DFT results

Calculations on La on Ti's site in a stack of amorphous HfO2 between TiN(001) electrodes with 5.2 more O per nm² (1.2 Å from the electrode's outer plane at interface 1, at a site bonded to 5 N + 1 O, 8.6×10¹³ per cm²) with DFT (PBEsol) (remark: one site in one model; includes a wider rearrangement of the stack; not checked against measurements) yield an E_form at the electrode EF vs. dhcp La and hcp Ti of -0.20 eV.